Simulation summary

- 4H-SiC (P63mc), interstitial H next to interstitial O, 4H polytype, charge +1, Cs symmetry: PBEsol at r2SCAN's lattice length of the defect's H-C bond 1.109 Å, length of the defect's O-C bond 1.412 Å